formula, symmetry, case, functional, remark, formation energy [eV]
sodium silver indium telluride NaAgIn₂Te₄, I-4, "Na_Ag (q = 0), 32 atoms per supercell, pure elements as reference", PBEsol, -, -1.2
intermetallic Mg₂ZrRh, P4mm, "V_Mg (q = 0) (13-fold site), 32 atoms per supercell, pure elements as reference", HSE06, doubtful: it includes the strain energy of another functional's geometry, 1.7
Ag3SbTe4, C2/m, "neutral Te vacancy (next to 5 Ag and 1 Sb), 24-atom cell, from the pure elements", r2SCAN, -, 0.9
ZrSrTeO₆, P312, "V_O (q = 0), 27 atoms per supercell, pure elements as reference", PBEsol, -, 3.0
Al₄NP₂As, Cm, "N_As (q = 0), 32 atoms per supercell, pure elements as reference", HSE06, doubtful: it includes the strain energy of another functional's geometry, 0.2
La10In3Sb3, P-62m, "neutral Sb vacancy, 32-atom cell, from the pure elements", r2SCAN, -, 4.1
Zr₃Ge₂SiN₈, Imm2, "V_N (q = 0) (next to 1 Ge and 3 Zr), 28 atoms per supercell, pure elements as reference", optB86b-vdW, doubtful: it includes the strain energy of another functional's geometry, 2.5
intermetallic Ba₂Mg₆Ga₃, P31m, "V_Ga (q = 0), 33 atoms per supercell, pure elements as reference", TM, doubtful: it includes the strain energy of another functional's geometry, 0.8
Ba₄PBiO, I4mm, "V_P (q = 0), 35 atoms per supercell, pure elements as reference", vdW-DF, doubtful: it includes the strain energy of another functional's geometry, 4.8
TaNbN, P-3m1, "neutral H interstitial, 24-atom cell, from the pure elements", OFR2, doubtful: it includes the strain energy of another functional's geometry, 0.1
indium gallium aluminum phosphide In₃GaAl₂P₆, Pm, "P_Al (q = 0) (site 1 of 2), 24 atoms per supercell, pure elements as reference", HSE06, doubtful: it includes the strain energy of another functional's geometry, 3.6
ordered Si₀.₅Ge₀.₁₈₇₅Sn₀.₃₁₂₅, P1, "V_Si (q = 0) (site 6 of 8), 32 atoms per supercell, pure elements as reference", WC, doubtful: it includes the strain energy of another functional's geometry, 1.2
magnesium ruthenium germanide MgRu₂Ge₂, P4/mbm, "Mg_Ru (q = 0), 30 atoms per supercell, pure elements as reference", HSE06, doubtful: it includes the strain energy of another functional's geometry, 1.3
cesium potassium gold phosphide Cs₃KAu₂P₂, Pm, "Fᵢ (q = 0), 32 atoms per supercell, pure elements as reference", HSE06, doubtful: it includes the strain energy of another functional's geometry, -3.9
Sn₂Pb₅Se₆Te, P1, "V_Se (q = 0) (site 6 of 6), 28 atoms per supercell, pure elements as reference", LDA, doubtful: it includes the strain energy of another functional's geometry, 2.4
intermetallic BaMn₂Sn₂, I4/mmm, "Sn_Mn (q = 0), 25 atoms per supercell, pure elements as reference", r2SCAN, -, 0.8
MoWS₂SeTe, P3m1, "V_Te (q = 0) (site 2 of 2), 36 atoms per supercell, pure elements as reference", r2SCAN+rVV10, -, 1.5
Na3InP2O8, C2/m, "neutral Na vacancy (6-fold site), 42-atom cell, from the pure elements", r2SCAN+D3(BJ), doubtful: it includes the strain energy of another functional's geometry, 5.4
In4NAs3, Amm2, "neutral In-on-As antisite (site 1 of 2), 32-atom cell, from the pure elements", PBEsol, -, 1.3
MgAl2GeN4, Pm, "neutral Ge interstitial, 32-atom cell, from the pure elements", r2SCAN, -, 8.6
intermetallic Co₂Ga₂Sn, P-3m1, "V_Ga (q = 0), 30 atoms per supercell, pure elements as reference", r2SCAN, doubtful: it includes the strain energy of another functional's geometry, 2.1
yttrium lutetium scandium oxide YLuSc₂O₆, R3, "V_Sc (q = 0) (site 2 of 2), 40 atoms per supercell, pure elements as reference", HSE06, -, 14.4
intermetallic Mg₃HfCo₈, P3m1, "V_Co (q = 0) (site 1 of 4), 36 atoms per supercell, pure elements as reference", PBEsol, -, 1.6
Hf3Ta2NbN6, P3m1, "neutral Nb-on-Hf antisite (site 2 of 3), 48-atom cell, from the pure elements", PET-MAD-S 1.6 (machine-learned potential), -, 1.0
Ga₇P₆As, R3m, "Cuᵢ (q = 0), 42 atoms per supercell, pure elements as reference", HSE06, doubtful: it includes the strain energy of another functional's geometry, 2.4
hafnium osmium arsenide HfOsAs, P31m, "V_Os (q = 0), 27 atoms per supercell, pure elements as reference", AM05, doubtful: it includes the strain energy of another functional's geometry, 0.3
intermetallic SrAgIn₂Sn, I4mm, "Agᵢ (q = 0), 25 atoms per supercell, pure elements as reference", MS-PBEl, doubtful: it includes the strain energy of another functional's geometry, 1.5
copper aluminum selenide CuAlSe₂, P4₂/m, "V_Al (q = 0), 32 atoms per supercell, pure elements as reference", r2SCAN+D3(BJ)-ATM, "doubtful: the cell, or its vacuum, may be too small for this result", 2.9
InSc₄C₂S, P-6m2, "S_In (q = 0), 32 atoms per supercell, pure elements as reference", HSE06, doubtful: it includes the strain energy of another functional's geometry, -0.9
intermetallic La₂Cu₄Ga₃Sn, P-4m2, "Cu_Ga (q = 0) (5-fold site), 30 atoms per supercell, pure elements as reference", PBEsol, -, 1.3
Be2Zn2STe3, P-4m2, "neutral Te-on-Be antisite, 32-atom cell, from the pure elements", PBEsol, -, 2.9
intermetallic ScPdAg, Cmcm, "Ag_Pd (q = 0), 36 atoms per supercell, pure elements as reference", r2SCAN, -, 1.3